Relaxed structures from a DFT study of interstitial Si in MgZnO2 (Pmc21)

They can include metastable forms and reference structures, such as a clean host or a free molecule. Learned potentials proposed many of the starting structures, and made any amorphous part.

A periodic cell (Mg16O32SiZn16, charge +2), relaxed in DD-RSH-CAM with forces of up to 0.16 eV/Å left:
65
Lattice="-6.5291 5.614 5.1527 -6.5291 5.614 -5.1527 -6.5291 -5.614 5.1527" pbc="T T T"
Mg -6.519 4.714 -2.665
O -8.169 3.583 -2.564
O -9.799 6.529 -1.957
O -4.998 3.785 -1.922
Zn -8.096 2.83 -0.766
Mg -6.424 0.74 0.011
Mg -9.915 0.753 -0.004
Zn -11.408 3.744 0.035
Zn -4.941 3.749 0.042
Mg -9.803 6.721 0.002
Zn -11.456 9.287 0.015
Mg -13.082 1.075 0.068
Mg -3.26 1.064 0.059
O -13.077 10.359 0.446
O -8.171 1.32 0.5
O -11.387 1.888 0.605
O -4.953 1.885 0.599
O -13.021 4.684 0.611
O -11.49 7.447 0.617
Si -8.138 4.278 0.933
O -9.637 4.979 0.874
O -6.662 5.014 0.916
Zn -14.719 7.118 2.289
Zn -8.172 1.658 2.435
Mg -3.292 -0.904 2.503
O -8.161 3.798 2.545
Mg -9.839 -0.998 2.61
Mg -6.506 -1.005 2.61
Zn -14.703 1.908 2.639
Zn -11.428 1.869 2.578
Zn -4.914 1.862 2.574
Mg -13.062 4.628 2.572
Zn -11.471 7.514 2.602
Mg -9.896 4.8 2.873
Mg -6.44 4.807 2.93
O -9.826 0.892 3.124
O -6.518 0.886 3.122
O -8.174 -1.81 3.207
O -4.819 -1.832 3.231
O -13.073 0.915 3.192
O -11.447 3.742 3.182
O -4.893 3.727 3.188
O -14.701 3.792 3.192
O -16.338 6.494 3.172
O -13.085 6.515 3.186
O -9.816 6.67 3.273
Mg -9.845 0.889 5.059
Mg -6.498 0.892 5.059
Zn -8.172 -1.839 5.174
Mg -13.062 1.121 5.155
Zn -11.402 3.684 5.164
Zn -14.704 3.819 5.19
O -8.172 1.746 5.536
Zn -8.173 3.677 5.621
O -9.793 4.747 5.627
O -8.175 -3.69 5.824
O -9.851 -0.933 5.759
O -11.375 1.845 5.763
O -14.702 1.943 5.76
O -16.414 4.569 5.817
O -12.988 4.557 5.815
Mg -9.818 -0.997 7.72
Zn -14.7 1.937 7.746
Zn -11.408 1.898 7.747
O -13.059 1.072 8.441

A periodic cell (Mg16O32SiZn16), relaxed in DD-RSH-CAM with forces of up to 0.10 eV/Å left:
65
Lattice="-6.5291 5.614 5.1527 -6.5291 5.614 -5.1527 -6.5291 -5.614 5.1527" pbc="T T T"
Mg -6.52 4.688 -2.617
O -8.162 3.887 -2.052
O -9.817 6.561 -2.011
O -4.967 3.752 -1.936
Mg -3.276 0.947 -0.098
Mg -9.867 1.021 0.012
Mg -6.455 1.021 0.012
Zn -11.343 3.731 0.026
Zn -8.163 3.687 0.044
Zn -4.979 3.732 0.026
Mg -9.867 6.498 -0.041
Zn -11.406 9.403 0.033
Mg -13.077 6.695 0.064
O -13.045 4.757 0.442
O -11.501 1.884 0.598
O -4.823 1.885 0.597
O -11.408 7.524 0.589
O -13.051 10.351 0.575
O -9.847 4.739 0.662
O -6.478 4.737 0.662
Si -8.16 -0.916 0.939
O -9.988 -0.798 0.902
O -6.333 -0.797 0.902
O -8.162 0.732 0.905
Zn -14.691 1.601 2.353
O -8.162 -1.59 2.517
Mg -3.275 -0.926 2.535
Zn -8.162 1.956 2.541
Mg -13.01 4.735 2.46
Zn -11.424 1.95 2.578
Zn -4.901 1.95 2.578
O -14.691 3.645 2.56
Mg -9.781 4.696 2.594
Mg -6.543 4.696 2.594
Zn -11.422 7.523 2.561
Zn -14.691 7.576 2.724
Mg -9.966 -0.788 2.872
Mg -6.358 -0.788 2.873
O -13.037 0.947 3.142
O -9.765 6.613 3.111
O -4.827 -1.863 3.217
O -11.469 3.831 3.186
O -8.162 3.819 3.23
O -4.855 3.831 3.186
O -16.349 6.53 3.184
O -13.033 6.53 3.184
O -9.818 1.086 3.293
O -6.506 1.086 3.293
Zn -14.689 3.209 4.441
Mg -6.519 -4.667 5.055
Mg -12.986 0.883 5.113
Mg -9.776 1.081 5.216
Zn -11.445 3.788 5.186
Zn -8.162 3.775 5.198
O -8.162 -3.802 5.567
Zn -8.162 -1.879 5.582
O -9.807 -0.857 5.596
O -14.691 1.623 5.575
O -11.445 1.91 5.741
O -9.801 4.737 5.728
O -8.162 1.917 5.867
Zn -14.691 1.871 7.525
Mg -9.842 -0.879 7.613
Zn -11.431 1.909 7.714
O -13.088 0.999 8.264

A periodic cell (Mg16O32SiZn16, charge +1, net moment 1 μB), relaxed in DD-RSH-CAM:
65
Lattice="-6.5291 5.614 5.1527 -6.5291 5.614 -5.1527 -6.5291 -5.614 5.1527" pbc="T T T"
O -6.59 4.868 -4.125
Si -7.075 5.551 -2.617
Mg -9.855 4.81 -2.516
O -4.826 3.498 -2.041
O -7.872 4.176 -2.046
O -10.002 6.648 -1.889
Zn -4.948 3.814 -0.095
Zn -11.229 9.395 -0.052
Mg -6.543 1.006 -0.023
Mg -3.281 1 0.01
Zn -11.44 3.795 0.017
Zn -8.11 3.841 0.024
Mg -9.812 6.635 0.037
Mg -9.837 0.986 0.071
O -8.18 1.94 0.506
O -4.923 1.909 0.542
O -9.784 4.745 0.577
O -13.07 4.758 0.609
O -11.454 1.915 0.653
O -6.519 4.706 0.719
O -11.536 7.612 0.722
Mg -12.948 8.686 2.013
Zn -14.895 1.934 2.467
Zn -8.114 1.897 2.517
Zn -5.011 1.931 2.516
Mg -9.755 4.588 2.541
Mg -9.859 -0.926 2.628
Mg -6.546 -0.908 2.551
Zn -11.301 1.886 2.624
Mg -13.068 4.645 2.564
Mg -6.547 4.715 2.638
Zn -14.871 7.125 2.655
Zn -11.152 7.239 2.71
O -8.171 -1.812 3.11
O -14.743 3.787 3.14
O -13.044 6.631 3.119
O -4.899 -1.806 3.185
O -6.558 0.939 3.183
O -9.667 0.969 3.21
O -11.423 3.767 3.176
O -8.136 3.752 3.227
O -4.955 3.782 3.215
O -9.599 6.38 3.225
O -16.479 6.447 3.268
O -12.374 0.42 3.46
Zn -8.201 -1.733 5.088
Mg -6.516 0.965 5.117
Zn -8.303 3.843 5.145
Mg -6.586 -4.485 5.176
Mg -9.775 1.037 5.155
Zn -14.671 3.772 5.152
Zn -11.441 3.815 5.177
Mg -12.964 0.942 5.286
O -8.256 -3.588 5.598
O -9.84 -0.818 5.727
O -14.655 1.874 5.729
O -13.068 4.762 5.728
O -11.373 1.95 5.792
O -16.294 4.746 5.813
O -9.825 4.778 5.836
O -8.013 2.044 5.931
Mg -9.88 -0.984 7.678
Zn -14.638 1.918 7.745
Zn -11.456 1.934 7.768
O -13.046 0.95 8.395

A periodic cell (Mg16O32SiZn16, charge +4), relaxed in r2SCAN with forces of up to 0.32 eV/Å left:
65
Lattice="-6.5291 5.614 5.1527 -6.5291 5.614 -5.1527 -6.5291 -5.614 5.1527" pbc="T T T"
Mg -9.718 4.716 -2.568
O -7.82 3.975 -2.218
O -5.24 3.976 -2.217
O -9.784 6.565 -1.919
Si -6.531 4.779 -1.564
Zn -11.152 9.407 -0.294
Mg -6.529 0.965 0.01
Zn -11.453 3.759 0.013
Mg -9.859 6.671 0.04
Mg -9.832 1.007 0.051
Mg -3.228 1.006 0.052
O -6.531 4.68 0.109
O -8.16 1.877 0.562
O -4.9 1.877 0.563
Zn -8.297 3.762 0.588
Zn -4.766 3.761 0.583
O -13.059 4.715 0.638
O -9.873 4.812 0.626
O -11.459 1.887 0.652
O -11.569 7.682 0.68
Mg -13.059 8.941 1.399
Mg -6.529 -0.962 2.622
Mg -9.87 -0.899 2.585
Zn -8.165 1.765 2.564
Zn -4.894 1.766 2.565
Zn -14.729 1.918 2.61
Zn -11.387 1.919 2.61
Mg -13.059 4.676 2.597
Mg -16.196 4.753 2.587
Mg -9.921 4.753 2.587
Zn -14.753 7.438 2.716
Zn -11.362 7.439 2.717
O -8.229 3.769 2.87
O -4.829 3.769 2.87
Mg -6.529 4.705 3.095
O -8.235 -1.784 3.197
O -4.824 -1.785 3.197
O -6.529 0.936 3.195
O -9.804 0.951 3.233
O -14.657 3.764 3.219
O -11.461 3.764 3.219
O -16.345 6.592 3.238
O -13.057 6.616 3.168
O -9.771 6.592 3.239
O -13.058 0.788 3.322
Zn -8.436 3.793 4.859
Mg -6.53 -4.591 5.121
Mg -6.529 0.905 5.131
O -6.53 4.623 5.117
Zn -8.136 -1.856 5.165
Mg -9.729 1.056 5.193
Zn -14.656 3.805 5.201
Zn -11.463 3.805 5.2
Mg -13.059 1.142 5.422
O -8.13 -3.728 5.805
O -9.718 -0.804 5.778
O -14.763 1.93 5.779
O -11.355 1.93 5.778
O -8.02 2.067 5.831
O -16.316 4.746 5.762
O -13.059 4.743 5.811
O -9.803 4.745 5.762
Zn -14.717 1.978 7.757
Zn -11.399 1.978 7.756
O -13.058 1.022 8.222
